Calculated properties

| formula | space group | method | computed Eg [eV] |
|---|---|---|---|
| Be4TeO7 | P6_3mc, #186 | r2SCAN | 3.47 |